HSE06 hybrid DFT predicts that CaGeP$_2$ (I$\bar{4}$2d) has a calculated lowest direct band-gap energy E$_{dir}$ of 2.332 eV.
HSE06+D3(BJ) predicts that ZnCdAl$_2$I$_8$ (P1) has a softest optical mode frequency at q = 0 (negative if unstable) of 28.83 cm⁻¹.
r2SCAN meta-GGA predicts that HfNbCr$_4$ (F$\bar{4}$3m) (+1.5% biaxial strain parallel to (110)) has a softest optical mode frequency at q = 0 (negative if unstable) of 169.1 cm⁻¹.
r2SCAN meta-GGA gives Ba4PtP (P2/m) a cell parameter a of 7.881 angstrom, a lattice parameter b of 4.626 angstrom, a lattice constant c of 8.028 angstrom, a D$_{calc}$ of 4.399 g cm⁻³, a mean distance to the closest neighbouring atom of 3.131 angstrom and an average distance from Pt to its 6 nearest neighbors of 3.161 angstrom.